- stibnite (antimony(III) sulfide), missing Sb atom, site 4c at 0.03 0.25 0.17: r2SCAN+rVV10 with HSE06 band edges transition level above valence band (+3/+2) 0.15 eV, transition level below conduction band (+3/+2) 1.68 eV, transition level above valence band (+2/+1) 0.27 eV, transition level below conduction band (+2/+1) 1.56 eV, transition level above valence band (+1/-3) 0.73 eV, transition level below conduction band (+1/-3) 1.09 eV
- wurtzite aluminium nitride (No. 186), Gd substituting for Al: r2SCAN with HSE06 band edges (remark: 4f levels left out) transition level above valence band (+1/0) 0.56 eV, transition level below conduction band (+1/0) 5.03 eV
- CuAu-type IrNb, neutral missing Ir atom, Ir-rich: DFT (r2SCAN) defect formation energy 3.13 eV
- Ag2AsO6V (No. 2), interstitial O, in the growth that favours it most: r2SCAN with HSE06 band edges formation energy with Fermi level in mid gap 2.38 eV
- Ruddlesden–Popper Ba3O7Zr2, missing O atom, site 2b at 0 0 0.5, in the growth that favours it most: r2SCAN with HSE06 band edges (remark: further charges may be stable) formation energy with Fermi level at valence band top (charge +2) -6.58 eV, formation energy with Fermi level at valence band top (charge +1) -3.11 eV, formation energy with Fermi level at valence band top (charge 0) 1.29 eV
- β-gallia, In–Zn defect pair (In_Ga–Zn_Ga): hybrid DFT (HSE06) (remark: shallow levels aren't counted) highest stable charge 1 e, lowest stable charge -1 e
- Mn5B6 (Cmmm), (131) surface, ending in B over Mn2B2: DFT (r2SCAN) outer atoms move out from slab middle (B) -0.06 Å
- Pd3Bi2S2 (I213), (110) surface, ending in S over Pd: DFT (r2SCAN) work function 4.54 eV
- MgP2Sn (No. 122), (1 0 1) slab, terminated by a half layer of P, with Mg, P and Sn beneath: DFT (r2SCAN) outer atoms move out from slab middle (P) -0.40 Å
- KCdGeAs2 (P-1), (100) surface, ending in K over K and 2 As, from the bulk band edges: r2SCAN+rVV10 electron affinity 1.73 eV
- Sr6AgN (C2/m): r2SCAN+rVV10 magnetisation 0.023 T, spin polarisation at Fermi level 16 %
- GaN3Sr3 (No. 176), O substituting for N: hybrid DFT (HSE06) transition level above valence band (+1/0) 1.41 eV, transition level below conduction band (+1/0) 0.02 eV
- AgBS2 (No. 122), (1 0 3) slab, Ag-terminated, with S beneath, from the bulk band edges: DFT (r2SCAN) electron affinity 3.30 eV
- CrGe2S14Y6 (No. 1), (0 0 1) slab, S-terminated, with S, Y, GeS, S, Y, YS, 2 S and Cr beneath, from the bulk band edges: hybrid DFT (HSE06) electron affinity 3.59 eV
- Ag2In2SSe3 (No. 5): r2SCAN+rVV10 energy of formation -0.51 eV per atom
- Al2Se3 (Cc), Al vacancy, site 4a at 0.16 0.4 0.49: r2SCAN with HSE06 band edges (remark: further charges may be stable) zero phonon line (hole capture at charge -2) 1.53 eV, relaxation energy (hole capture at charge -2) 1.05 eV, mean phonon energy (hole capture at charge -2) 9 meV, lower bound on the Huang Rhys factor (hole capture at charge -2) 122.6, classical barrier to nonradiative capture (hole capture at charge -2) 0.06 eV
- HfO2 (Pca21), Si on Hf's site next to Ti on Hf's site: hybrid DFT (HSE06) (remark: the host may rearrange around Si_Hf–Ti_Hf(+2); the host may rearrange around Ti_Hf(+2)) binding energy (positive if they attract) (Fermi level at the host's own trapped hole's level) 0.35 eV
- chalcopyrite CuAlS2 (I-42d), Gd on Cu's site, in the growth that favours it most: r2SCAN with HSE06 band edges (remark: further charges may be stable) formation energy with Fermi level in mid gap 3.24 eV
- tetragonal Ge3Ru2, (0 0 1) slab, Ru-terminated, with 2 Ge beneath, from the bulk band edges: DFT (r2SCAN) ionization potential 3.94 eV
- Al6Re (No. 63), (1 1 0) slab, Al-terminated, with 2 Al beneath: DFT (r2SCAN) tensile surface stress averaged over directions 0.3 N/m
- Ca2FePtO6 (P21/c): DFT (r2SCAN) sizes of spin moments (with spin-orbit coupling, Fe) 3.40 μB
- InS (R3m), S vacancy, site 3a at 0 0 0.5: r2SCAN+rVV10 with HSE06 band edges unpaired electrons (charge 0) 0.00, unpaired electrons (charge -1) 1
- monoclinic lanthanum orthotantalate (No. 14), Cl substituting for O, site 4e at 0.45 0.08 0.79: r2SCAN with HSE06 band edges (remark: further charges may be stable) unpaired electrons (charge +1) 0.00, unpaired electrons (charge 0) 1
- Co5Sn7 (No. 107), (1 1 0) slab, terminated by a half layer of Sn, with Sn beneath: DFT (r2SCAN) work function 4.35 eV
- AgAlAs2Rb2 (No. 72): r2SCAN+rVV10 volume 26.5 Å³ per atom
- brownmillerite Sr2In2O5 (Ima2), interstitial O: r2SCAN with HSE06 band edges (remark: further charges may be stable) unpaired electrons (charge 0) 0.00, unpaired electrons (charge -1) 1, unpaired electrons (charge -2) 0.00
- Ba3SrZn2W2O12 (R3m), F on O's site, site 9b at 0.17 0.83 0.58: hybrid DFT (HSE06) (remark: further charges may be stable) transition level above valence band (+1/0) 3.96 eV, transition level below conduction band (+1/0) 0.53 eV
- MgZnSe2 (P3m1), Zn on Se's site, site 1a at 0 0 0.62: r2SCAN+rVV10 with HSE06 band edges (remark: further charges may be stable) transition level above valence band (+2/+1) 1.43 eV, transition level below conduction band (+2/+1) 1.34 eV, transition level above valence band (+1/0) 1.85 eV, transition level below conduction band (+1/0) 0.93 eV, transition level above valence band (0/-1) 2.40 eV, transition level below conduction band (0/-1) 0.38 eV
- Li3N4Ni4Sr3 (No. 71), (1 0 1) slab, terminated by a half layer of Sr, with Li beneath: DFT (r2SCAN) work function 2.85 eV
- BClN2Sr2 (No. 62), neutral missing Cl atom, Cl-rich: DFT (r2SCAN) unrelaxed formation energy 4.91 eV, change of net moment 1 μB
- Mg2Rh (I4/mmm), (101) surface, ending in half a plane of Rh over Mg: DFT (r2SCAN) work function 3.64 eV
- Ag5O4Si (No. 58), (1 1 0) slab, terminated by 2 O (out of Ag2O2), with 2 Ag (out of Ag2O2) and Si beneath: DFT (r2SCAN) surface energy 0.55 J/m²